Crystal, Symmetry, Case, Method, Incompressibility [GPa]
Ni9ZnP2, P4/mmm, -, DFT (r2SCAN), 217
C4Br4S3, P-1, at the lattice parameters of C4Cl4S3, PET-MAD-S 1.6+D3(BJ) (machine-learned potential), 19
NiMnF6, R-3, -, vdW-DF2, 41
Al3RuHf2, P63/mmc, -, MACE-MPA-0 (machine-learned potential), 145